Calculated properties

Task: estimate the HSE result for C on O's site in wurtzite ZnO (space group P63mc) (net spin 0 μB at charge +4 and 1 μB at charge +3) (remark: the same atoms are lower as another defect; one charge is never the lowest (negative U); an unsure charge correction; such energies were too low in their lab check).
Answer: vertical defect-to-conduction-band transition energy, initial charge +3 2.39 eV and vertical photoluminescence energy for hole capture at charge +3 0.15 eV

Task: estimate the HSE result for K on Ga's site in β-Ga2O3 (space group C2/m) (on the Ga site with 4 O neighbours at a mean 1.84 Å, net spin 4 μB at charge +2 and 3 μB at charge +1, in a metastable form at charge +1) (remark: the same atoms are lower as another defect; the spin is unsure; the host also self-traps holes; such energies were too low in their lab check).
Answer: vertical hole photoionization energy of the defect in charge state +2 1.56 eV

Q: What does HSE give for W on Hf's site next to interstitial H in HfZrO4 (space group Pc) (net spin 2 μB at charge +1 and 1 μB at charge 0, in a metastable form at charge +1) (remark: a lower electronic state was found; such energies were too low in their lab check)?
A: The vertical defect-to-conduction-band transition energy, initial charge 0 is 5.06 eV.

Task: estimate the r²SCAN result for the O_C-H_i associate in 4H-silicon carbide (cubic-like C lattice site (k), N↑ − N↓ = 0 at charge +1 and 1 at charge 0 (moments in μB), local-minimum but not lowest-energy structure at charge +1) (remark: such energies were too low in their lab check).
Answer: vertical defect-to-conduction-band transition energy, initial charge 0 0.56 eV and vertical photoluminescence energy for hole capture at charge 0 2.05 eV

Q: What does DD-r2SCAN give for the Fe_Ti defect in rutile titanium dioxide (overall spin moment 3 μB when the defect charge is +1, 4 μB when it is 0) (remark: one charge is never the lowest (negative U); the spin is unsure; depends on the cell's size; the host also self-traps holes; such values missed their lab check)?
A: The vertical hole photoionization energy of the defect in charge state +1 is 1.70 eV.

Task: estimate the DD-r2SCAN result for the Si_Hf-V_O associate in m-hafnium oxide (O site with 3 Hf ligands, mean bond length 2.08 Å, net spin moment 0 μB when the charge is -2 and 1 μB when it is -3, metastable geometry at charge -3) (remark: a lower electronic state was found; it has rearranged away from the named sites; one charge is never the lowest (negative U); such values missed their lab check).
Answer: vertical defect-to-conduction-band transition energy, initial charge -3 1.81 eV